compound & space group & method & result \\
\hline
PtSi$_{2}$Y & Immm & r²SCAN & unscreened Drude plasma energy 3.27 eV; smallest principal value of unscreened ħω_p 2.46 eV; lowest-energy plasmon 17.47 eV; opaque-surface solar absorptance α$_{sol}$ 51 %; T$_{lum}$ (film thickness 10 nm) 26 %; hyperbolic bandwidth 0.00 eV \\
Fe$_{5}$Ga$_{2}$Zn & I4/mmm & r²SCAN & unscreened Drude plasma energy 4.75 eV; lowest-energy plasmon 17.31 eV; LSPR quality factor −ε′/ε″ (λ = 633 nm) 0.26; opaque-surface solar absorptance α$_{sol}$ 37 %; T$_{lum}$ (film thickness 10 nm) 25 %; hyperbolic bandwidth 0.00 eV \\
NbNi4Ga & C2/m & r²SCAN & unscreened Drude plasma energy 3.49 eV; smallest principal value of unscreened ħω_p 2.55 eV; lowest-energy plasmon 16.21 eV; opaque-surface solar absorptance α$_{sol}$ 42 %; T$_{lum}$ (film thickness 10 nm) 16 %; hyperbolic bandwidth 0.00 eV \\
AgAuSn & R-3m & r²SCAN & unscreened Drude plasma energy 5.65 eV; smallest principal value of unscreened ħω_p 4.61 eV; lowest-energy plasmon 11.15 eV; LSPR quality factor −ε′/ε″ (λ = 633 nm) 0.58; opaque-surface solar absorptance α$_{sol}$ 34 %; T$_{lum}$ (film thickness 10 nm) 31 % \\
Ge$_{2}$IrNi$_{3}$ & Pmc2$_{1}$ & r²SCAN & unscreened Drude plasma energy 2.67 eV; smallest principal value of unscreened ħω_p 1.90 eV; lowest-energy plasmon 21.78 eV; opaque-surface solar absorptance α$_{sol}$ 44 %; T$_{lum}$ (film thickness 10 nm) 24 %; hyperbolic bandwidth 0.00 eV \\
PSe$_{3}$Te$_{4}$Y$_{8}$ & R-3m & r2SCAN+rVV10 & unscreened Drude plasma energy 2.92 eV; smallest principal value of unscreened ħω_p 2.16 eV; lowest-energy plasmon 16.40 eV; LSPR quality factor −ε′/ε″ (λ = 633 nm) 0.25; opaque-surface solar absorptance α$_{sol}$ 52 %; T$_{lum}$ (film thickness 10 nm) 58 % \\
GeIn$_{3}$Y$_{2}$ & Pmm2 & r²SCAN & unscreened Drude plasma energy 3.93 eV; smallest principal value of unscreened ħω_p 3.77 eV; lowest-energy plasmon 13.05 eV; LSPR quality factor −ε′/ε″ (λ = 633 nm) 0.11; opaque-surface solar absorptance α$_{sol}$ 40 %; T$_{lum}$ (film thickness 10 nm) 20 % \\
Ag$_{3}$Mg$_{2}$Y$_{3}$ & Immm & r²SCAN & unscreened Drude plasma energy 4.06 eV; smallest principal value of unscreened ħω_p 3.71 eV; lowest-energy plasmon 11.35 eV; LSPR quality factor −ε′/ε″ (λ = 633 nm) 0.59; opaque-surface solar absorptance α$_{sol}$ 35 %; T$_{lum}$ (film thickness 10 nm) 36 % \\
Ge$_{2}$Ni$_{4}$Si$_{2}$Zr$_{3}$ & Immm & r²SCAN & unscreened Drude plasma energy 1.74 eV; smallest principal value of unscreened ħω_p 0.97 eV; lowest-energy plasmon 18.84 eV; opaque-surface solar absorptance α$_{sol}$ 48 %; T$_{lum}$ (film thickness 10 nm) 22 %; hyperbolic bandwidth 0.00 eV \\
MnP$_{2}$W & P6$_{3}$/mmc & r²SCAN & unscreened Drude plasma energy 2.94 eV; smallest principal value of unscreened ħω_p 2.77 eV; lowest-energy plasmon 22.56 eV; opaque-surface solar absorptance α$_{sol}$ 49 %; T$_{lum}$ (film thickness 10 nm) 23 %; hyperbolic bandwidth 0.00 eV \\
AuInLaPt & F-43m & r²SCAN & unscreened Drude plasma energy 6.17 eV; lowest-energy plasmon 12.09 eV; LSPR quality factor −ε′/ε″ (λ = 633 nm) 1.4; opaque-surface solar absorptance α$_{sol}$ 31 %; T$_{lum}$ (film thickness 10 nm) 52 %; average interband contribution to Im(ε) in the 800–2500 nm range 33 \\
Ca3Ru2Ga9 & Immm & r²SCAN & unscreened Drude plasma energy 3.27 eV; smallest principal value of unscreened ħω_p 2.53 eV; lowest-energy plasmon 14.47 eV; opaque-surface solar absorptance α$_{sol}$ 43 %; T$_{lum}$ (film thickness 10 nm) 24 %; hyperbolic bandwidth 0.00 eV \\